Compound, System, Method, Remark, Result
the reaction Rh(C2H4)2(Cp)* → Rh(C2H4)2* + (Cp)* on Rh(211) precovered with 11.2 H per nm², 1.78 nm² cell, harmonic transition-state theory on optB88-vdW//rev-vdW-DF2, "the same calculation in rev-vdW-DF2 missed its lab check on clean surfaces' barriers; no saddle, as the path falls straight to the products; may be too fast, as any rise to the separated fragments isn't counted", "common logarithm of the reaction probability per surface collision from the gas phase at 300 °C, layer blocking not included 0.0"
reaction HI* → H* + I* on Ru(0001) precovered with 1.3 dmpd per nm², "1.59 nm² cell, dmpd: 2,4-dimethylpentadienyl", harmonic transition-state theory on optB88-vdW//rev-vdW-DF2, the same calculation in rev-vdW-DF2 missed its lab check on clean surfaces' barriers; any barrier to entering the layer is left out; the saddle is mainly another motion than the bond's breaking, "common logarithm of the reaction probability per surface collision from the gas phase at 300 °C, layer blocking not included 0.0"
the reaction MoO2I2* → MoO2I* + I* on Mo(321) precovered with 5.4 Si per nm², 1.11 nm² cell, harmonic transition-state theory on rev-vdW-DF2, "this method missed its lab check on clean surfaces' barriers; may be too fast, as any rise to the separated fragments isn't counted", log10 of the probability of reaction per surface impingement from the gas at 300 °C 0.0
reaction Ir(cod)(Cp)* → Ir(cyclo[CCH2CH2CHCHCH2CH2CH])(Cp)* + H* on Ir(211) precovered with 1.6 (Cp) per nm², "1.82 nm² cell, cod: 1,5-cyclooctadiene", harmonic transition-state theory on rev-vdW-DF2, "this method missed its lab check on clean surfaces' barriers; the barrier may be far too high, as the path may not begin at the reactant's lowest pose; any barrier to entering the layer is left out; may be too fast, as any rise to the separated fragments isn't counted", "common logarithm of the reaction probability per surface collision from the gas phase at 300 °C, layer blocking not included 0.0"